Formula	Symmetry	System	Functional	Strong-absorption edge at α = 10 × 10⁴ cm⁻¹ [eV]	Reflectance R at λ = 589 nm [%]	Real refractive index (589 nm)	Imaginary refractive index (589 nm)	Real refractive index (193 nm)	Imaginary refractive index (193 nm)
Be6CdHgS8	#216	-	TPSSh	4.228	17.16	2.415	0.000	3.225	0.838
Ba2Sc2O5	#55	at 8 gigapascals	RS-DDH	6.205	10.80	1.979	0.000	2.537	0.209